Li₂NNbO₂ (space group C2/c, #15) by r2SCAN -> 4d orbital population per Nb atom (occupied states) 2.7, occupied Nb 4d band centre relative to the VBM -3.87 eV, 2p orbital population per O atom (occupied states) 5.1, occupied O 2p band centre relative to the VBM -2.99 eV, 2p orbital population per N atom (occupied states) 4.2, occupied N 2p band centre relative to the VBM -2.11 eV
LaNa₃Nb₂O₁₂Ti₂ (space group C2, #5) by r2SCAN -> 4d orbital population per Nb atom (occupied states) 2.5, occupied Nb 4d band centre relative to the VBM -3.74 eV, 2p orbital population per O atom (occupied states) 4.9, occupied O 2p band centre relative to the VBM -2.24 eV
AgBr₆Ca₂Na (space group R3, #146) by r²SCAN+rVV10 -> 4d orbital population per Ag atom (occupied states) 9.9, occupied Ag 4d band centre relative to the VBM -1.69 eV, 4p orbital population per Br atom (occupied states) 5.7, occupied Br 4p band centre relative to the VBM -1.95 eV
BiIn2S4 (space group Imma) by r²SCAN+rVV10 -> 6s orbital population per Bi atom (occupied states) 2.0, centre of gravity of the occupied Bi 6s states with respect to the Fermi energy -11.42 eV, 6p orbital population per Bi atom (occupied states) 2.1, 5s orbital population per In atom (occupied states) 1.1, centre of gravity of the occupied In 5s states with respect to the Fermi energy -6.56 eV, 5p orbital population per In atom (occupied states) 1.5
monoclinic NbO₄Sm by r2SCAN -> 5d orbital population per Sm atom (occupied states) 1.1, occupied Sm 5d band centre relative to the VBM -2.78 eV, 4d orbital population per Nb atom (occupied states) 2.6, occupied Nb 4d band centre relative to the VBM -3.31 eV, 2p orbital population per O atom (occupied states) 4.8, occupied O 2p band centre relative to the VBM -2.02 eV
Ca₂IrNi₃Sb₄ (space group P-4m2, #115) by r2SCAN -> 5p orbital population per Sb atom (occupied states) 3.8, centre of gravity of the occupied Sb 5p states with respect to the Fermi energy -3.95 eV
H₆IrPbTl (space group P3m1, #156) by r2SCAN -> 5d orbital population per Ir atom (occupied states) 8.0, occupied Ir 5d band centre relative to the VBM -2.10 eV, 6s orbital population per Tl atom (occupied states) 1.9, occupied Tl 6s band centre relative to the VBM -3.64 eV, 6p orbital population per Tl atom (occupied states) 0.9, occupied Tl 6p band centre relative to the VBM -2.95 eV
CuMnS₄ (space group P2₁/c, #14) by r2SCAN -> 3d orbital population per Cu atom (occupied states) 9.6, centre of gravity of the occupied Cu 3d states with respect to the Fermi energy -2.41 eV, 3d orbital population per Mn atom (occupied states) 5.3, centre of gravity of the occupied Mn 3d states with respect to the Fermi energy -3.43 eV, 3p orbital population per S atom (occupied states) 4.5, centre of gravity of the occupied S 3p states with respect to the Fermi energy -4.49 eV
C12H9Cl2N5OZn2 (space group C2/c) by r²SCAN+rVV10 -> 2p orbital population per N atom (occupied states) 3.6, occupied N 2p band centre relative to the VBM -4.26 eV, 1s orbital population per H atom (occupied states) 0.7, occupied H 1s band centre relative to the VBM -5.72 eV, 3p orbital population per Cl atom (occupied states) 5.7, occupied Cl 3p band centre relative to the VBM -0.90 eV
Sr2MgRh2 (space group P4/mbm) by r2SCAN -> 4d orbital population per Rh atom (occupied states) 8.9, centre of gravity of the occupied Rh 4d states with respect to the Fermi energy -1.58 eV
Cs₂H₆HgPt (space group P-3m1, #164) by r2SCAN -> 5p orbital population per Cs atom (occupied states) 6.0, occupied Cs 5p band centre relative to the VBM -7.39 eV, 5d orbital population per Pt atom (occupied states) 8.8, occupied Pt 5d band centre relative to the VBM -2.13 eV, 5d orbital population per Hg atom (occupied states) 10, occupied Hg 5d band centre relative to the VBM -5.18 eV
Au₅CuGa₄ (space group C2/m, #12) by r2SCAN -> 4p orbital population per Ga atom (occupied states) 2.2, centre of gravity of the occupied Ga 4p states with respect to the Fermi energy -3.93 eV
Ga₂Sc₃Zn₃ (space group Cmcm, #63) by r2SCAN -> 3d orbital population per Sc atom (occupied states) 1.9, centre of gravity of the occupied Sc 3d states with respect to the Fermi energy -1.61 eV, 3d orbital population per Zn atom (occupied states) 9.9, centre of gravity of the occupied Zn 3d states with respect to the Fermi energy -7.49 eV, 4s orbital population per Ga atom (occupied states) 1.4, centre of gravity of the occupied Ga 4s states with respect to the Fermi energy -6.82 eV
CaCu₆Y₂ (space group P6/mmm, #191) by r2SCAN -> 4d orbital population per Y atom (occupied states) 2.2, centre of gravity of the occupied Y 4d states with respect to the Fermi energy -2.38 eV, 3d orbital population per Cu atom (occupied states) 9.8, centre of gravity of the occupied Cu 3d states with respect to the Fermi energy -3.18 eV
BaSrGa4 (space group P6/mmm) by r2SCAN -> 5p orbital population per Ba atom (occupied states) 6.0, centre of gravity of the occupied Ba 5p states with respect to the Fermi energy -13.69 eV, 4s orbital population per Ga atom (occupied states) 1.1, centre of gravity of the occupied Ga 4s states with respect to the Fermi energy -6.32 eV, 4p orbital population per Ga atom (occupied states) 2.6, centre of gravity of the occupied Ga 4p states with respect to the Fermi energy -2.08 eV
O₁₂SeY₆ (space group R-3, #148) by r2SCAN -> 4d orbital population per Y atom (occupied states) 1.2, occupied Y 4d band centre relative to the VBM -2.22 eV, 4p orbital population per Se atom (occupied states) 1.5, occupied Se 4p band centre relative to the VBM -5.89 eV, 2p orbital population per O atom (occupied states) 4.9, occupied O 2p band centre relative to the VBM -1.76 eV
Bi₂NaS₆U (space group R3, #146) by r²SCAN+rVV10 -> 3p orbital population per S atom (occupied states) 4.6, occupied S 3p band centre relative to the VBM -2.03 eV
Sr2NiRh2 (space group Cmce) by r2SCAN -> 3d orbital population per Ni atom (occupied states) 8.8, centre of gravity of the occupied Ni 3d states with respect to the Fermi energy -1.79 eV, 4d orbital population per Rh atom (occupied states) 8.7, centre of gravity of the occupied Rh 4d states with respect to the Fermi energy -2.08 eV
Pd3V4Te16 (space group C2/m) by r²SCAN+rVV10 -> 5p orbital population per Te atom (occupied states) 4.2, centre of gravity of the occupied Te 5p states with respect to the Fermi energy -2.99 eV
AsNSr₄Te (space group Cmcm, #63) by r²SCAN+rVV10 -> 5s orbital population per Te atom (occupied states) 1.8, occupied Te 5s band centre relative to the VBM -11.61 eV, 5p orbital population per Te atom (occupied states) 5.3, occupied Te 5p band centre relative to the VBM -3.33 eV
B₃CsO₇Si (space group Pna2₁, #33) by r2SCAN -> 5p orbital population per Cs atom (occupied states) 6.0, occupied Cs 5p band centre relative to the VBM -5.67 eV, 3p orbital population per Si atom (occupied states) 0.9, occupied Si 3p band centre relative to the VBM -4.77 eV, 2p orbital population per B atom (occupied states) 1.1, occupied B 2p band centre relative to the VBM -5.02 eV
HfMnNb (space group Imma, #74) by r2SCAN -> 5d orbital population per Hf atom (occupied states) 3.0, centre of gravity of the occupied Hf 5d states with respect to the Fermi energy -1.56 eV, 4d orbital population per Nb atom (occupied states) 4.5, centre of gravity of the occupied Nb 4d states with respect to the Fermi energy -1.88 eV, 3d orbital population per Mn atom (occupied states) 5.6, centre of gravity of the occupied Mn 3d states with respect to the Fermi energy -2.53 eV
Ca3Pd6Bi5 (space group Immm) by r2SCAN -> 4d orbital population per Pd atom (occupied states) 9.4, centre of gravity of the occupied Pd 4d states with respect to the Fermi energy -2.97 eV, 6s orbital population per Bi atom (occupied states) 1.8, centre of gravity of the occupied Bi 6s states with respect to the Fermi energy -11.37 eV, 6p orbital population per Bi atom (occupied states) 3.7, centre of gravity of the occupied Bi 6p states with respect to the Fermi energy -3.23 eV
Cu₂IrO₆Zn (space group P1, #1) by r²SCAN+U -> 3d orbital population per Cu atom (occupied states) 9.2, occupied Cu 3d band centre relative to the VBM -3.63 eV, 3d orbital population per Zn atom (occupied states) 9.9, occupied Zn 3d band centre relative to the VBM -5.13 eV, 5d orbital population per Ir atom (occupied states) 6.1, occupied Ir 5d band centre relative to the VBM -4.89 eV
Zr3ZnC (space group Cmmm) by r2SCAN -> 4d orbital population per Zr atom (occupied states) 3.1, centre of gravity of the occupied Zr 4d states with respect to the Fermi energy -1.82 eV, 3d orbital population per Zn atom (occupied states) 9.9, centre of gravity of the occupied Zn 3d states with respect to the Fermi energy -6.99 eV, 2p orbital population per C atom (occupied states) 3.3, centre of gravity of the occupied C 2p states with respect to the Fermi energy -3.15 eV
KCmSe₂ (space group R-3m, #166) by r²SCAN+rVV10 -> 3p orbital population per K atom (occupied states) 6.0, occupied K 3p band centre relative to the VBM -13.11 eV, Cm 6d orbital occupancy per atom 1.8, Cm 5f orbital occupancy per atom 7.1, centre of the filled Cm 5f band with respect to the valence band maximum -2.42 eV, 4p orbital population per Se atom (occupied states) 4.8
CaNSr (space group R3m, #160) by r²SCAN+rVV10 -> 2p orbital population per N atom (occupied states) 4.9, centre of gravity of the occupied N 2p states with respect to the Fermi energy -1.96 eV
K3Mn2Cl9 (space group C2/c) by r²SCAN+U+rVV10 -> 3p orbital population per K atom (occupied states) 6.0, occupied K 3p band centre relative to the VBM -11.94 eV, 3d orbital population per Mn atom (occupied states) 5.1, occupied Mn 3d band centre relative to the VBM -3.64 eV, 3p orbital population per Cl atom (occupied states) 5.6, occupied Cl 3p band centre relative to the VBM -1.99 eV
Ta4Fe5Zn (space group P4/mmm) by r2SCAN -> 5d orbital population per Ta atom (occupied states) 4.1, centre of gravity of the occupied Ta 5d states with respect to the Fermi energy -2.72 eV, 3d orbital population per Fe atom (occupied states) 6.9, centre of gravity of the occupied Fe 3d states with respect to the Fermi energy -2.02 eV, 3d orbital population per Zn atom (occupied states) 9.9, centre of gravity of the occupied Zn 3d states with respect to the Fermi energy -7.30 eV
Co5Ge3 (space group C2/c) by r2SCAN -> 3d orbital population per Co atom (occupied states) 7.9, centre of gravity of the occupied Co 3d states with respect to the Fermi energy -2.24 eV, 4s orbital population per Ge atom (occupied states) 1.5, centre of gravity of the occupied Ge 4s states with respect to the Fermi energy -9.65 eV, 4p orbital population per Ge atom (occupied states) 3.0, centre of gravity of the occupied Ge 4p states with respect to the Fermi energy -4.39 eV
Ca4Pd4Ge3 (space group C2/c) by r2SCAN -> 4d orbital population per Pd atom (occupied states) 9.4, centre of gravity of the occupied Pd 4d states with respect to the Fermi energy -3.37 eV, 4s orbital population per Ge atom (occupied states) 1.6, centre of gravity of the occupied Ge 4s states with respect to the Fermi energy -8.78 eV, 4p orbital population per Ge atom (occupied states) 3.5, centre of gravity of the occupied Ge 4p states with respect to the Fermi energy -2.67 eV
Ca₃Cu₂O₅ (space group Immm, #71) by r2SCAN -> 3d orbital population per Cu atom (occupied states) 9.3, occupied Cu 3d band centre relative to the VBM -2.93 eV, 2p orbital population per O atom (occupied states) 5.3, occupied O 2p band centre relative to the VBM -2.96 eV